Compound & Symmetry & Case & Functional & Remark & Result \\
\hline
Mg4ZrZn5 & P4/mmm & (110) surface, 4.5 Å film & WC & doubtful & electronic density of states near the Fermi level (within about 0.2 eV) 0.534 states/eV per atom \\
SnZnMnSe4 & Imma & neutral tin antisite on the selenium site (next to 2 Mn, 1 Sn and 1 Zn), simulation box of 28 atoms & PBEsol+DMFT & - & largest screened d-shell local moment in the paramagnetic phase 4.441 μ_B; max. d-shell μ_inst 4.488 μ_B \\